At the r2SCAN level, WRu3 in Pm-3m, #221 (without spin polarization) shows a density of 14.36 g/cm³, a cohesive energy of 6.73 eV/atom and a states at Fermi level of 0.858 per eV per atom.
According to r2SCAN, TmNi2P2 in I4/mmm, #139 has a volume of 14 Å³/atom.
According to r2SCAN+D4, the BiOS(112) surface in I4/mmm, #139 has a surface energy of 0.6 J/m2.
At the r2SCAN level, MnCo2Ga8 in Cmmm (remark: the magnetic order is undecided) shows a magnetic moment of 0.0 μB/atom.